Computed values

1. (101)-oriented FeIr5In4 surface in P4/mmm, no. 123, film 11.9 angstroms in thickness: GGA-PBEsol calculated electronic band gap 0.00 eV
2. AgAl7 in Fm-3m, no. 225, Sn_Al defect (next to 2 Ag and 10 Al), 1/28 substitution: r2SCAN meta-GGA electronic DOS in a window of about ±0.4 eV centered on the Fermi energy 0.321 states/eV per atom
3. InAl3P4 in Cm, no. 8: HSE06 hybrid DFT calculated minimum direct energy gap 2.535 eV
4. ZrI2Cl in Amm2, no. 38, I_Cl[0] defect, 32-atom supercell, elemental reference states: BEEF-vdW (remark: doubtful: it includes the strain energy of another functional's geometry) energy of formation 1.02 eV
5. Sn8Ge2S9Se in P1: GGA-PBEsol cell length a 4.014 angstrom, lattice parameter b 6.992 angstrom, lattice constant c 16.59 angstrom
6. Sc3InGa4O12 in C2/m, no. 12: r2SCAN+D3(BJ) conduction-band effective mass 0.35 m_0
7. vanadium(II) oxide, film with its surfaces parallel to the (11-20) planes, around 9 angstroms thick, outermost oxygen swapped out for selenium: DFT-LDA electronic DOS in a window of about ±0.2 eV centered on the Fermi energy 0.796 states/eV per atom, largest local magnetic moment (spin contribution) 0.000 μ_B
8. RhSbO4 in P2_1/c, no. 14: GGA-PBEsol directional harmonic mean hole mass ⟨1/mh*⟩⁻¹ 2.168 m_0, arithmetic mean of the Voigt and Reuss shear moduli 98.52 GPa, modulus of elasticity (Hill average) 251.9 GPa, Poisson's ratio (Hill) 0.278, longitudinal wave velocity of the polycrystalline aggregate 6.681 km s⁻¹
9. Cd7ZnSe5Te3 in P3m1, no. 156, P_Se defect (site 3 of 5), 1/15 substitution: HSE06 hybrid DFT (remark: doubtful) calculated largest Eg near the Fermi energy 0.965 eV
10. Cu2HgGeSTe3 in Cm, no. 8: r2SCAN meta-GGA calculated electronic band gap 0.00 eV
11. Y5Ag in P4/mmm: MS-PBEl (remark: doubtful: it includes the strain energy of another functional's geometry) formation energy from the elements -0.09 eV atom⁻¹
12. cubic dimagnesium silicide, Se_Si defect, 1/16 substitution: vdW-DF (remark: doubtful) net spin magnetic moment per cell 0.136 μ_B, largest local magnetic moment (spin contribution) 0.007 μ_B
13. W5Mo3 in P4/mmm, no. 123, Vac_Mo[0] defect (site 2 of 2), supercell size: 32 atoms, chemical potential limit: Mo-rich: r2SCAN+rVV10 energy of formation 4.02 eV
14. LuCu6O8 in Fm-3m, no. 225, Ag_Cu defect, 16.7% Ag-doped: r2SCAN meta-GGA electronic DOS in a window of about ±0.4 eV centered on the Fermi energy 0.435 states/eV per atom
15. (101)-oriented ZrMnGe2 surface in P4/nmm, no. 129, film 10.4 angstroms in thickness: r2SCAN+rVV10 (remark: doubtful: it includes the strain energy of another functional's geometry) surface energy 1.80 J m-2
16. MgAcReO6 in P312: HSEsol calculated electronic band gap 3.09 eV
17. (11-20)-oriented Zr3NbN4 surface in R-3m, no. 166, film 4.8 angstroms in thickness: GGA-PBEsol surface energy 2.85 J m-2
18. (11-20)-oriented SnGeSeTe surface in R3m, no. 160, film 6.3 angstroms in thickness: r2SCAN meta-GGA calculated minimum direct energy gap 1.091 eV
19. Ag3AsSe4 in Pmn21, (100) surface, 11.9 Å film: DFT-LDA (remark: doubtful: it includes the strain energy of another functional's geometry) surface energy 0.35 J m-2
20. Ta4Nb3W3 in Amm2, no. 38: GGA-PBEsol (remark: doubtful) ΔH_mix relative to Ta2W3 (I4/mmm) and Ta2Nb3 (I4/mmm) 10.74 meV per atom
21. stannite copper zinc tin selenide, B_Sn defect, 1/4 substitution: HSE06 hybrid DFT (remark: doubtful: it includes the strain energy of another functional's geometry) energy of substitution 1.92 eV
22. (101)-oriented Ba2Ag6As5 surface in I4/mmm, no. 139, film 4.5 angstroms in thickness: r2SCAN meta-GGA work function φ 2.81 eV
23. Y3MoC3 in Cmcm: HSE06 hybrid DFT electronic DOS in a window of about ±0.4 eV centered on the Fermi energy 0.344 states/eV per atom, arithmetic mean of the Voigt and Reuss shear moduli 67.65 GPa, modulus of elasticity (Hill average) 171.2 GPa, Poisson's ratio (Hill) 0.266
24. hexagonal YGaO3 in P6_3cm, no. 185, Ba_Y defect (site 1 of 2), 1/6 substitution: DFT-LDA calculated largest Eg near the Fermi energy 2.413 eV, calculated energy gap between occupied and unoccupied states 0.000 eV
25. Hf3ZrN4 in P-6m2, no. 187, C_N defect (next to 6 Hf), 1/16 substitution: v2-sregTM electronic DOS in a window of about ±0.4 eV centered on the Fermi energy 0.247 states/eV per atom
26. YSc3Rh4Te4 in P-43m, no. 215: GW (G0W0@HSE06) calculated electronic band gap 0.84 eV
27. Au4Cu2Zn3 in C2/m: GGA-PBEsol (remark: without LO-TO splitting) maximum zone-center phonon frequency (no LO-TO splitting) 192 cm⁻¹
28. Fe2Al in I41/amd: GGA-PBEsol cell length a 3.566 angstrom, lattice constant c 22.31 angstrom, density 6.491 g cm⁻³, mean nearest-neighbour distance 2.522 angstrom, separation of the closest pair of atoms 2.522 angstrom
29. SnZnSeTe in P6_3mc, no. 186, free-standing 2D crystal, 1L: optB86b-vdW+U (remark: doubtful) conduction band minimum below the vacuum level 4.75 eV
30. La2Zn3Ag5 in C2: r2SCAN meta-GGA electronic DOS in a window of about ±0.4 eV centered on the Fermi energy 0.618 states/eV per atom
31. Sc3Pd2Ni in P-3m1, no. 164: SevenNet-0 (machine-learned potential) min. optical phonon freq. at Γ (imag. as negative) 35.40 cm⁻¹
32. Fe2Co8Ni5Pd in Cm, no. 8: r2SCAN meta-GGA electronic DOS in a window of about ±0.4 eV centered on the Fermi energy 0.897 states/eV per atom, spin polarization ratio near the Fermi energy -68.74 %, largest local magnetic moment (spin contribution) 2.957 μ_B, ΔH_mix relative to FeCo4Pd3 (Pm) and FeCo4Ni3 (Pm) 7.209 meV per atom